First-principles data

DFT (r2SCAN) predicts that Si-site Tl (TlSi) in a sheet of ScSiSe₃ (1 in every 8 substituted) has a ΔE_sub of 2.10 eV. DFT-LDA gives P-site Se (SeP) (next to 6 Rh and 3 Ti) in TiRhP (#157) (1 in every 9 substituted) (remark: doubtful: it includes the strain energy of another functional's geometry) a ΔE_sub of 1.48 eV. AM05 predicts that Pt-site Ag (AgPt) in LaPtAs (#194) (1 in every 8 substituted) (remark: doubtful: it includes the strain energy of another functional's geometry) has a ΔE_sub of 1.39 eV. DFT (r2SCAN) gives Sc-site Pb (PbSc) in thortveitite-type scandium digermanate (#12) (1 in every 6 substituted) a ΔE_sub of 7.38 eV. r2SCAN+SOC predicts that Nb-site Bi (BiNb) (site 1 of 2) in TaNb₂N₃ (#164) (1 in every 16 substituted) has a ΔE_sub of 7.38 eV. r2SCAN+D3(BJ) predicts that P substituting for S (site 2 of 3) in In2S3 (Pbam) (1 in 24) has a ΔE_sub of 2.11 eV. DFT (PBEsol) gives S-site As (AsS) in laurite (ruthenium(IV) sulfide) (1 in every 16 substituted) a ΔE_sub of 1.37 eV. DFT (r2SCAN) gives Ni-site Co (CoNi) in Ni₂Si₃ (#194) (1 in every 12 substituted) a ΔE_sub of 0.13 eV. r2SCAN+D3(BJ)-ATM gives S-site N (NS) (site 2 of 3) in TaSnS₃Se (#156) (1 in every 12 substituted) (remark: doubtful) a ΔE_sub of 2.43 eV. r2SCAN+rVV10 predicts that N substituting for O (site 6 of 7) in PbZr3O7 (P21/m) (1 in 28) (remark: doubtful: it includes the strain energy of another functional's geometry) has a ΔE_sub of 5.51 eV. DFT (r2SCAN) predicts that Ge-site Al (AlGe) in germanium ditelluride (#82) (1 in every 10 substituted) (remark: doubtful: it includes the strain energy of another functional's geometry) has a ΔE_sub of -0.81 eV. WC predicts that Au-site Mg (MgAu) in K₃Au₃As₂ (#166) (1 in every 12 substituted) (remark: doubtful: it includes the strain energy of another functional's geometry) has a ΔE_sub of 0.06 eV.